DFT results

F-modified Si(100) (1.7 F atoms/nm² added to the clean p(2×2) buckled-dimer surface), recoil ejection of SiF from the surface, COM kick to SiF along the outward normal, E_recoil = 8.285 eV, 3 Si-Si bonds to slab, group's Si at depth 1.51 Å from topmost atom, A_cell = 1.18 nm², T = 0 K, one run | r²SCAN molecular dynamics | magnetic moment summed over the atomic spheres of the SiF at 99.76 fs 0.22 μB | magnetic moment summed over the atomic spheres of the SiF at 122.62 fs 0.26 μB